Within ωB97X-D3(BJ), gaseous ScMe2⁺ (singlet, cation of: dimethylscandium) is found to have a r(Sc-C) (center to ligand) of 2.083 Å and a ∠C–Sc–C of 107 deg.
gaseous ScMe⁺ (doublet, cation of: methylscandium) was studied in ωB97X-D3(BJ), where its Sc–C interatomic distance equals 2.128 Å.
Within PBE0-D3(BJ), gaseous Sc(vinyl)Cl2 is found to have a Sc-C bond length (central atom to ligand) of 2.097 Å, a Sc-Cl bond length (central atom to ligand) of 2.295 Å, an IAO net atomic charge on the central scandium atom of 1.29 e and a QTAIM charge on the central Sc of 1.95 e.
Within PBE0-D3(BJ), gaseous Sc(iBu)Cl2 is found to have a Sc-C bond length (central atom to ligand) of 2.124 Å, a Sc-Cl bond length (central atom to ligand) of 2.307 Å, an IAO net atomic charge on the central scandium atom of 1.27 e and a QTAIM charge on the central Sc of 1.93 e.
the product complex of the gas-phase silylation Sc(MeCp)3 + SiH4 → Sc(MeCp)2(SiH3) + MeCpH (singlet; MeCpH: 1-methylcyclopentadiene) was studied in ωB97X-D3(BJ), where its Sc–C distance (bond broken in the reaction) equals 2.91 Å, its Mayer bond order of the Sc–C bond broken in the reaction equals 0.31, its H–Si distance (bond broken in the reaction) equals 2.84 Å, its Mayer bond order of the H–Si bond broken in the reaction equals 0.00, its Sc–Si distance (bond formed in the reaction) equals 2.71 Å and its Sc–Si Mayer BO (bond made in the reaction) equals 0.81.
the product complex of the gas-phase ligand exchange ScCp3 + Al(CH3)3 → Sc(CH3)Cp2 + Al(CH3)2Cp (singlet) was studied in ωB97X-D3(BJ), where its Sc–C distance (bond broken in the reaction) equals 4.40 Å, its Mayer bond order of the Sc–C bond broken in the reaction equals 0.00, its Al–C distance (bond broken in the reaction) equals 2.08 Å, its Mayer bond order of the Al–C bond broken in the reaction equals 0.67, its Sc–C distance (bond formed in the reaction) equals 2.45 Å and its Sc–C Mayer BO (bond made in the reaction) equals 0.52.